Simulation summary

At the PET-OMat-S (machine-learned potential) level, the hcp osmium(10-10) surface (slab thickness = 11.8 Å) shows a surface formation energy of 3.26 J/m^2. At the rigid-ion Morse (force field) level, the antiferrodistortive strontium titanium trioxide(100) surface (slab thickness = 8.2 Å) (remark: doubtful) shows a surface formation energy of 1.62 J/m^2. According to MACE-MPA-0 (machine-learned potential), the In2GaP3(11-20) surface in No. 156 (slab thickness = 8.1 Å) has a surface formation energy of 0.55 J/m^2. According to PBEsol, the MnFe5(100) surface in No. 12 (slab thickness = 13.6 Å) has a surface formation energy of 3.15 J/m^2. At the LDA level, the PtSeTe(11-20) surface in No. 156 (slab thickness = 11.8 Å) (remark: doubtful: it includes the strain energy of another functional's geometry) shows a surface formation energy of 1.07 J/m^2. At the SevenNet-0 (machine-learned potential) level, the (10-10) facet of CaGe2 (calcium digermanide) in No. 186 (slab thickness = 13.8 Å) shows a surface formation energy of 0.65 J/m^2. At the PBEsol level, the NbWO4(100) surface in No. 65 (slab thickness = 14.0 Å) shows a surface formation energy of 1.48 J/m^2. According to PBEsol, the (010) surface of GeSi3C3Sn in Cm (3.4 Å film) has a surface formation energy of 1.46 J/m^2. At the PBEsol level, the (100) surface of ScBSe3 in I-4m2 (3.6 Å film) shows a surface formation energy of 0.46 J/m^2. According to LDA, the HfPtSi2(010) surface in No. 26 (slab thickness = 13.6 Å) (remark: doubtful: it includes the strain energy of another functional's geometry) has a surface formation energy of 2.93 J/m^2. According to PBEsol+U, the PdCoO2 delafossite(11-20) surface (slab thickness = 8.6 Å) (remark: doubtful: it includes the strain energy of another functional's geometry) has a surface formation energy of 1.82 J/m^2. According to r2SCAN, the 2-manganese tetraphosphide(010) surface in No. 2 (slab thickness = 10.8 Å) (remark: doubtful: it includes the strain energy of another functional's geometry) has a surface formation energy of 1.01 J/m^2. At the PBE level, the CaHfO2F2(11-20) surface in No. 160 (slab thickness = 3.7 Å) (remark: doubtful: it includes the strain energy of another functional's geometry) shows a surface formation energy of 0.39 J/m^2. At the EAM (force field) level, the W5Mo2(110) surface in No. 12 (slab thickness = 12.9 Å) shows a surface formation energy of 2.75 J/m^2. At the PBE level, the ordered Ba0.5Ca0.5Ga2P2(11-20) surface in No. 164 (slab thickness = 7.9 Å) shows a surface formation energy of 0.69 J/m^2. At the PET-OMat-S (machine-learned potential) level, the AgCuS2(010) surface in No. 14 (slab thickness = 7.0 Å) shows a surface formation energy of 0.41 J/m^2. At the PBE level, the NbMo(010) surface in No. 65 (slab thickness = 9.2 Å) shows a surface formation energy of 2.42 J/m^2. According to PET-OMat-S (machine-learned potential), the MnP-type platinum monogermanide(010) surface (slab thickness = 3.7 Å) has a surface formation energy of 0.61 J/m^2. According to SevenNet-l3i5 (machine-learned potential), the In2AlAs3(100) surface in No. 119 (slab thickness = 6.3 Å) has a surface formation energy of 0.51 J/m^2. According to PET-OMat-S (machine-learned potential), the (11-20) surface of HgZnSe2 in P3m1 (6.3 Å film) has a surface formation energy of 0.15 J/m^2. At the PBEsol level, the (11-20) surface of InAlSe3 in R3c (10.0 Å film) shows a surface formation energy of 0.39 J/m^2. When ZrO2 (monoclinic, P21/c) is measured, the mean surface energy is 3.4 J/m² (surface enthalpy, anhydrous surface, averaged over facets, calorimetry on nanoparticles). According to RPBE, the m-zirconium(IV) oxide(010) surface (slab thickness = 5.2 Å) (remark: doubtful: it includes the strain energy of another functional's geometry) has a surface formation energy of 2.03 J/m^2. At the PET-MAD-S 1.6 (machine-learned potential) level, the (11-20) surface of GaVC2 in P63mc (6.6 Å film) shows a surface formation energy of 1.87 J/m^2. At the PBE level, the C54 titanium disilicide(001) surface (slab thickness = 6.4 Å) shows a surface formation energy of 1.92 J/m^2.